Calculated properties

Crystal; Symmetry; Case; Functional; Result
AuTl2; I4/mcm; Pb substituting for Tl, 25% Pb; PBE; electronic density of states near the Fermi level (within about 0.4 eV) 0.433 states/eV per atom
ReRuB4; P-6m2; neutral Ru vacancy, 24-atom cell; LDA; electronic density of states near the Fermi level (within about 0.4 eV) 0.267 states/eV per atom
Y2TaNbO8; P2; -; HSE06@PBE; theoretical band gap Eg 5.6 eV
CoCuAl2; P4/mmm; (110) surface, 6.0 Å film; PBEsol; theoretical band gap Eg 0.0 eV
NaTaN2; R-3m; (11-20) surface, 9.3 Å film; revTPSS; theoretical band gap Eg 1.6 eV
hafnium monosilicide; -; (100) surface slab, about 14 Å thick; r2SCAN; electronic density of states near the Fermi level (within about 0.2 eV) 0.437 states/eV per atom
YAgSe2; P3m1, #156; -; LDA; bulk modulus K 70 GPa
PbCdSSe; R3m, #160; neutral Pb vacancy (V(Pb)), 28-atom cell, from the pure elements; r2SCAN+rVV10; E_f 2.7 eV